Calculated properties

Q: What does r²SCAN+rVV10 give for Pt substituting for Bi in rhombohedral BiFeO3 in R3c (1 in 8)?
A: The net spin magnetic moment per cell is 1 μB and the maximum site-projected spin moment is 3.864 μB.

Task: estimate the r²SCAN result for a Sn-for-Al substitution in orthorhombic GaAlNAs in Pmn21 (1 in 8).
Answer: a-axis lattice constant 3.560 Å, length of lattice vector b 7.286 Å, unit cell dimension c 4.969 Å, average distance from the dopant site to its 3 nearest neighbors 2.369 Å and change in cell volume per atom 3.211 %

Q: What does r²SCAN give for the neutral Al vacancy (site 4 of 5) in monoclinic InAl7N8 in Cm (32-atom cell, from the pure elements)?
A: The defect formation energy is 9.3 eV.

Q: What does optB86b-vdW give for the (100) surface of Au3Ag4 in C2/m (12.3 Å film) (remark: doubtful: it includes the strain energy of another functional's geometry)?
A: The surface energy γ is 1.2 J/m^2.

Q: What does HSE06 give for the (1 0 1) surface of tetragonal Zr5RuFe4 in P4/mmm (12.4 Å film) (remark: doubtful: it includes the strain energy of another functional's geometry)?
A: The surface energy γ is 1.8 J/m^2.

Q: What does r²SCAN give for monoclinic Mg3Ir2CdSi2 in Cm?
A: The a-axis lattice constant is 7.219 Å, the length of lattice vector b is 4.176 Å, the unit cell dimension c is 8.896 Å, the density ρ is 7.750 g/cm^3, the average nearest-neighbor distance is 2.601 Å and the average nearest-neighbor distance around Cd (CN = 11) is 2.891 Å.

Task: estimate the HSE06 result for the (0 1 0) surface of orthorhombic ScInN2 in Pmma (8.1 Å film).
Answer: EA 3.3 eV

Q: What does HSE06 give for the (0 1 0) surface of orthorhombic Ti2WCo3Ge3 in Amm2 (20.9 Å film)?
A: The mean density of states in a window of roughly ±0.2 eV centred on E_F is 0.309 states/eV per atom, the spin polarization around the Fermi energy is 2.53 % and the maximum site-projected spin moment is 1.815 μB.